## Bi₂NiPd (P3̄m1)
PBE results
elastic stiffness constant C13: 76.76 GPa
elastic stiffness constant C33: 122.8 GPa
elastic stiffness constant C44: 41.11 GPa
isotropic Poisson ratio (VRH): 0.354
polycrystalline P-wave velocity: 3.398 km s⁻¹
aggregate shear-wave velocity VS: 1.616 km s⁻¹

## ScGe₂SbTe₅ (P3m1)
LDA results
elastic stiffness constant C13: 30.56 GPa
elastic stiffness constant C33: 77.04 GPa
elastic stiffness constant C44: 38.49 GPa

## TaScO₄ (I4̄m2)
PBEsol results
elastic stiffness constant C13: 123.9 GPa
elastic stiffness constant C33: 188.9 GPa
elastic stiffness constant C44: 32.33 GPa
isotropic Poisson ratio (VRH): 0.358
polycrystalline P-wave velocity: 6.406 km s⁻¹
aggregate shear-wave velocity VS: 3.009 km s⁻¹

## AlInZnS₄ (R3m)
PBE results
elastic stiffness constant C13: 50.42 GPa
elastic stiffness constant C33: 126.1 GPa
elastic stiffness constant C44: 30.93 GPa
isotropic Poisson ratio (VRH): 0.338
polycrystalline P-wave velocity: 5.410 km s⁻¹
aggregate shear-wave velocity VS: 2.680 km s⁻¹

## Na₃Cl₂I (P3̄m1)
PBE results
elastic stiffness constant C13: 13.21 GPa
elastic stiffness constant C33: 32.68 GPa
elastic stiffness constant C44: 12.73 GPa
isotropic Poisson ratio (VRH): 0.260
polycrystalline P-wave velocity: 3.589 km s⁻¹
aggregate shear-wave velocity VS: 2.045 km s⁻¹

## ScSi₂TaO₈ (I4̄m2)
LDA results
elastic stiffness constant C13: 155.5 GPa
elastic stiffness constant C33: 507.0 GPa
elastic stiffness constant C44: 113.6 GPa

## ordered Ta₀.₅Nb₀.₅C (P6̄m2)
PBEsol results
elastic stiffness constant C13: 142.5 GPa
elastic stiffness constant C33: 759.2 GPa
elastic stiffness constant C44: 66.42 GPa

## AgCoSb₂ (P3̄m1)
LDA results
elastic stiffness constant C13: 81.15 GPa
elastic stiffness constant C33: 161.4 GPa
elastic stiffness constant C44: 43.60 GPa
isotropic Poisson ratio (VRH): 0.341
polycrystalline P-wave velocity: 4.271 km s⁻¹
aggregate shear-wave velocity VS: 2.100 km s⁻¹

## W4Se5Te3 (P3m1)
optB88-vdW results
elastic stiffness constant C13: 11.25 GPa
elastic stiffness constant C33: 45.09 GPa
elastic stiffness constant C44: 12.50 GPa
isotropic Poisson ratio (VRH): 0.226

## ordered AlP₀.₇₅As₀.₂₅ (R3m)
PBE results
elastic stiffness constant C13: 39.62 GPa
elastic stiffness constant C33: 156.6 GPa
elastic stiffness constant C44: 39.85 GPa

## ScGeBiTe4 (R3m)
LDA results
elastic stiffness constant C13: 27.60 GPa
elastic stiffness constant C33: 67.66 GPa
elastic stiffness constant C44: 31.01 GPa
isotropic Poisson ratio (VRH): 0.243

## MoHfN₂ (P6̄m2)
PBE results
elastic stiffness constant C13: 159.0 GPa
elastic stiffness constant C33: 602.0 GPa
elastic stiffness constant C44: 173.3 GPa
isotropic Poisson ratio (VRH): 0.241
polycrystalline P-wave velocity: 6.810 km s⁻¹
aggregate shear-wave velocity VS: 3.979 km s⁻¹